* amorphous InGaZnO4, O atom (of a hydroxyl; neighbours Ga at 1.94 Å (which has 5 O), Zn at 2.25 Å (5 O), In at 2.39 Å (5 O); H at 0.969 Å; 0.97 Å from the defect) at an O vacancy holding two H (charge +2; as one H on metal and a hydroxyl; the missing O was bonded to 3 In and 1 Zn; nearest metals In at 2.0 Å, In at 2.3 Å, In at 2.4 Å, Zn at 2.4 Å and Zn at 3.0 Å): r2SCAN ΔSCF (remark: a learned potential made the glass; without the cell's charged background, about 0.2 eV higher per unit of positive charge) O 1s XPS binding energy shift vs. the mean over O atoms in the defect-free film 1.89 eV